Calculated properties

Compound  Symmetry  Functional  Volume [Å³ per atom]
tetragonal La2HfO2  I4/mmm  AM05  23.9